Compound & Space group & System & Method & Remark & Result \\
\hline
Al3Ni2 & P-3m1 & D513 structure, in shear on (0001) along [-12-10], other stresses relaxed & r2SCAN & the indices depend on the axes' setting, which may be turned 180° about c from the usual one & shear modulus G at small strain 103 GPa \\
reaction Ti(N(CH3)2)Cl* → TiCl* + N(CH3)2* on N/Ti-terminated TiN(100) & - & - & harmonic transition-state theory on rev-vdW-DF2 & this method missed its lab check on barriers; an earlier saddle may be higher & log10 of the forward rate constant in s⁻¹ at 200 °C -5.7; log10 of the forward rate constant in s⁻¹ at 300 °C -2.4; log10 of the forward rate constant in s⁻¹ at 400 °C -0.1; log10 of the reverse rate coefficient in s⁻¹ per surface site at 300 °C, for unit coverages of the reacting species 11.6 \\
GaN & - & Be interstitial complexed with Sc at the Ga position, charge +2, Cs symmetry, local vibrational mode: the 3rd highest of 7, mostly of atoms other than the defect's Be, in a phonon gap & r2SCAN & its lab check passed, but had no case like this & harmonic vibrational wavenumber 511 cm^-1 \\
an extra Ca atom in amorphous Al3O3N & - & Fermi level at mid-gap & r²SCAN+rVV10 on r²SCAN geometries & not checked against measurements; a learned potential made the glass & most stable charge state 2 e \\
alpha-cristobalite SiO2 (101) surface carrying 4.9 × 10¹⁴ single silanols/cm² & - & band of the antisymmetric deformation of CH3 bonded to N (4 modes per cell) at the reacting site before the step O-Hf(C5H5)(NMe2)(OH)* + H2O → O-Hf(C5H5)(OH)2* + HNMe2 (earlier: HfCp(NMe2)3 binds at O-H and loses NMe2 as HNMe2, then H2O replaces the grafted group's NMe2 with OH, releasing HNMe2), 1.6 nm² cell & r²SCAN+rVV10 & not checked against measurements & absolute IR intensity A per cell (E-field perpendicular to the surface) 6.7 km/mol \\
V2AlC & P63/mmc & MAX-phase structure, in shear on (0001) along [1-100], other stresses relaxed & r2SCAN & - & shear modulus G at small strain 160 GPa \\
otherwise clean InN(10-10) surface & - & reaction CH3* + H* → CH2* + H2(g) (elimination from an adsorbed fragment; the group's H leaves with the other site's H, and its C atom bonds to that site) at two bonded surface atoms (In-CH3 and N-H), 1.61 nm² cell & transition-state theory on rev-vdW-DF2//r²SCAN+rVV10 & not checked against measurements; other bonds change too & log10[k(400 °C)/s⁻¹] -9.1; log10[k(550 °C)/s⁻¹] -4.9; log10[k(700 °C)/s⁻¹] -2.0 \\
amorphous indium gallium zinc oxide with an atomic ratio of In:Ga:Zn = 1:1:4 & - & Ga atom (bonded to 5 O; 3.84 Å from the defect) at an O vacancy (charge 0; the missing O was bonded to 4 Zn; nearest metals Zn at 1.6 Å, Zn at 1.7 Å, Zn at 1.8 Å, Zn at 1.8 Å and Ga at 3.5 Å) & r2SCAN & such values missed their lab check; a learned potential made the glass & quadrupole interaction constant C_Q of the ⁷¹Ga nucleus -23.2 MHz; η (EFG) 0.39 \\
a-InGaO (In:Ga = 2:1) & - & O atom (bonded to 4 In; to 3 In and 1 Ga without the defect; 3.94 Å from the defect) at interstitial H (charge -1; as a hydroxyl; nearest metals In at 2.5 Å, Ga at 2.7 Å, In at 2.8 Å, In at 2.8 Å and Ga at 2.9 Å) & r2SCAN & such values missed their lab check; a learned potential made the glass; it may ionize in a larger cell; metals trap two of the electrons, and in HSE06 such forms are almost never as stable as charge +1; includes a lasting rearrangement of the glass & ¹⁷O quadrupolar coupling constant C_Q 1.75 MHz; η (EFG) 0.42 \\
reaction dmap* → CH3CHCH2N(CH3)CH3* + O* on Ni/Si-terminated NiSi(010) (axes b < a < c) & - & dmap: 1-dimethylamino-2-propoxide & RPBE//rev-vdW-DF2 & not checked against measurements & reaction energy at infinite separation of the adsorbed species -1.12 eV \\
decomposition of SiH3Cl* into SiH2Cl* and H* over Si-terminated C54 TiSi2(111) with CH3 preadsorbed at 10.3 × 10¹⁴ cm⁻² & - & 1.36 nm² cell & optB88-vdW//rev-vdW-DF2 & the same calculation in rev-vdW-DF2 missed its lab check on clean surfaces' barriers; the surface itself rearranges; the layer rearranges into a lower form than its reference; the layer has a lower arrangement that the search missed; counts from the reactant's rearranged layer; the top may be too high, as its layer is in a higher form than the reactant's; may include a further rebuilding of the surface; the barrier may be too low, as DFT didn't follow the whole path & energy barrier for the surface reaction from the adsorbed initial state 2.17 eV \\
ZnGaInO4 & P2/m & Sb at the Ga position, Ga and Zn ordered in rows, charge 0, atom: O with 2 Ga at 1.84 to 2.39 Å and 2 Zn at 1.94 to 1.96 Å, 4.1 Å from the defect & HSE06 ΔSCF on r²SCAN geometries & such values missed their lab check & O 1s core-level shift relative to the same site in the perfect crystal -0.44 eV; O 1s BE shift referenced to the mean over O sites in the pristine host -0.37 eV \\
amorphous indium gallium zinc oxide with an atomic ratio of In:Ga:Zn = 2:3:1 & - & O atom (bonded to 1 In and 2 Ga; 3.37 Å from the defect) at interstitial H (charge +1; as a hydroxyl; nearest metals Ga at 2.6 Å, Ga at 2.6 Å, In at 2.7 Å, Zn at 2.8 Å and Ga at 2.8 Å) & r2SCAN & such values missed their lab check; a learned potential made the glass; includes a lasting rearrangement of the glass & ¹⁷O quadrupolar coupling constant C_Q 5.14 MHz; η (EFG) 0.43 \\
the gas-phase dissociation IrCp(CO)(thf) → IrCp(thf) + CO & - & thf: tetrahydrofuran & PBE0-D3(BJ)//ωB97X-D3(BJ) & not checked against measurements; a ground state's spin is unsure & dissociation energy at 0 K 3.03 eV \\
4H-SiC & P6_3mc & Ti at the Si position complexed with As at the Si position, in its lowest form at each charge & r2SCAN & not checked against measurements & lowest principal value of the force dipole tensor at defect charge q = 0 (positive when it dilates the crystal) 9.0 eV; middle principal value of the elastic dipole tensor P_ij at q = 0 (positive = expands the crystal) 13.8 eV; maximum eigenvalue of the elastic dipole tensor P_ij for q = 0 (positive = expansive) 15.9 eV \\
aniline adsorbed on Cu(100), with half a layer of Cl in fourfold hollows (c(2×2)) & - & coverage 0.99 per nm², intact & r²SCAN+rVV10 & - & net Bader charge of the adsorbate 0.13 e; adsorption-induced work function change -0.09 eV \\
beta-Ga2O3 & C2/m & Si on Ga's site next to Zn on Ga's site, charge +1, at a 4-fold site of Ga, C1 symmetry & RPBE at r²SCAN's lattice & - & mean Si–O distance (defect Si to 4 O neighbours) 1.657 Å \\
vacuum-separated ZrO2 (100) slab containing 6 cation planes and constructed from the non-centrosymmetric orthorhombic structure (space group Pca2_1) & - & polar axis c, with 1 HCl taken up on each face per 26 Å² cell & HSE06 on r²SCAN+rVV10 geometries & not checked against measurements; the bare film is only metastable; sensitive to the arrangement of H & change in ionization potential relative to the bare film (from the bulk VBM, averaged over both surfaces) 0.65 eV \\
Co monomer on Ru(0001) with a quarter of the first-layer atoms replaced by Pd & - & - & r²SCAN+rVV10 & not checked against measurements; the added element's arrangement is assumed & adatom migration barrier for hopping in the most favourable direction 0.494 eV \\
HfZrO4 & Pc & Au on Hf's site, net spin 1 μB at charge -4 and 0 μB at charge -5, in a metastable form at charge -4 & HSE06 & one charge is never the lowest (negative U); it has rearranged away from the named sites; an unsure charge correction; such values missed their lab check & E_rel (q = -4, from the q = -5 geometry) 1.04 eV; dimensionless Huang–Rhys coupling constant S for the defect relaxing in charge state -4 from its charge -5 geometry 40; effective harmonic phonon energy of the q = -4 potential energy curve in the -4/-5 configuration coordinate diagram 21 meV; E_rel (q = -5, from the q = -4 geometry) 1.10 eV; dimensionless Huang–Rhys coupling constant S for the defect relaxing in charge state -5 from its charge -4 geometry 41; effective harmonic phonon energy of the q = -5 potential energy curve in the -4/-5 configuration coordinate diagram 22 meV \\
an extra Y atom in amorphous SiOCN with 11% H & - & charge +3, Fermi level at mid-gap, mean over cells' lowest sites & DD-PBE0 on r²SCAN geometries & not checked against measurements; the glass is a bond-switching model; the glass settled further in some cells & E_sol (ref. free Y atom) -3.40 eV \\
H-covered diamond(111) & - & neutral S atom on C's site, 0.88 nm² cell & rev-vdW-DF2//r²SCAN+rVV10 & r2SCAN+rVV10 missed its lab check; a carrier lies partly on the slab's underside; includes a rearrangement of the surface; its electronic state is in doubt & segregation energy E(L2) − E(L8) -4.41 eV \\
hydroxylated (0001) surface of hexagonal La2O3 with 10.0 OH groups per nm² & - & surface O atom (bonded to H and 2 La, and to Zr of the adsorbate; level with the adsorbate-free surface's top heavy atom) beside the adsorbed product of the step O-H* + O-Zr(NEtMe)3* → (O)2Zr(NEtMe)2* + HNEtMe (earlier: Zr(NEtMe)4 binds at O-H and loses NEtMe as HNEtMe), coverage 0.83 per nm² & PBEsol ΔSCF on r²SCAN+rVV10 geometries & its lab check passed, but had no case like this; one of several forms of this termination; the surface is metastable, as it has a lower form; the substrate's O line converged slowly; the product may have lower forms; a little less sure, as it converged slowly & O 1s chemical shift referenced to the substrate's own O 1s line 2.46 eV \\
argutite (GeO2) & - & Tc at the Ge position, charge 0, spin 3/2, about D2h symmetry, nucleus: Tc with 6 O at 1.97 to 1.98 Å, part of the defect and with the most spin & DD-PBE0 on HSE06 geometries & - & net spin within the atom's Voronoi cell 2.379 electrons \\
amorphous In-Zn oxide (In:Zn = 1:5) & - & Zn atom (bonded to 4 O; 3.96 Å from the defect) at an O vacancy (charge +2; the missing O was bonded to 3 In and 1 Zn; nearest metals In at 2.3 Å, In at 2.4 Å, In at 2.7 Å, Zn at 2.8 Å and Zn at 3.2 Å) & r2SCAN & such values missed their lab check; a learned potential made the glass & ⁶⁷Zn C_Q 42.0 MHz; η (EFG) 0.65 \\
(In, F) co-substituted perovskite SrHfO3 (1 In on Hf sites and 1 F on O sites per 8 formula units) & - & lowest arrangement found, stress-free, space group P1, pseudocubic axes a ≤ b ≤ c & LDA & not checked against measurements; includes local shifts around the defects & mean polar displacement Δ_Hf along a 0.001 Å; average Hf polar off-centering along b 0.005 Å; average polar displacement of Hf along c 0.016 Å; P_ionic from formal oxidation states 1.4 μC cm⁻² \\
MgO & Fm-3m & Zn on Mg's site, neutral & HSE06 (partly with r²SCAN force constants) + T-matrix & not checked against measurements & frequency of the lowest phonon-scattering resonance, sharp or broad, determined from scattering phase shifts 5.1 THz \\
product complex of the gas-phase ligand exchange MoO2I2 + Al(N(CH3)2)3 → MoO2(N(CH3)2)I + Al(N(CH3)2)2I & - & singlet & PBE0-D3(BJ)//ωB97X-D3(BJ) & not checked against measurements & enthalpy relative to the separated reactants at 298 K -222.6 kJ mol⁻¹ \\
Ho-doped tetragonal (P42/nmc) Hf0.5Zr0.5O2 with Ho on 12.5% of cation sites and compensating vacancies on 3.12% of O sites & - & stress-free, one quasi-random Hf14Zr14Ho4O62 cell & r²SCAN+rVV10 & - & average dynamical charge of Ho, Born (transverse) 3.99 e; average dynamical charge of Hf, Born (transverse) 5.23 e; average dynamical charge of Zr, Born (transverse) 5.35 e; average dynamical charge of O, Born (transverse) -2.65 e \\
wurtzite ZnO(10-10) surface, hydroxylated to 3.0 terminal OH nm⁻² and 3.0 bridging OH nm⁻², with 3.0 H2O nm⁻² & - & reaction O-H* + AlMe3 → O-AlMe2* + CH4 (first ligand exchange), 1.34 nm² cell & rev-vdW-DF2//r²SCAN+rVV10 & not checked against measurements & ΔE_ads before reaction (negative if bound) -1.28 eV; energy of reaction between isolated reactants and isolated products -2.85 eV; energy change from separated reactants to products still adsorbed on the surface -3.03 eV; product desorption energy 0.18 eV \\
BF3 adsorbed on the Ir (100) facet & - & - & rev-vdW-DF2 & this method missed its lab check & adsorbate binding energy (negative = attractive) -0.20 eV; formation energy referenced to gas-phase HF, BH3 and H2 -4.35 eV \\
a-InGaO (In:Ga = 3:1) & - & O atom (bonded to 2 In and 1 Ga; 3.92 Å from the defect) at interstitial H (charge -1; as a hydroxyl; nearest metals In at 2.5 Å, In at 2.5 Å, In at 2.8 Å, In at 3.0 Å and In at 3.3 Å) & LAK on r²SCAN geometries & such values missed their lab check; a learned potential made the glass; it may ionize in a larger cell; metals trap two of the electrons, and in HSE06 such forms are almost never as stable as charge +1; includes a lasting rearrangement of the glass & ¹⁷O quadrupolar coupling constant C_Q 4.17 MHz \\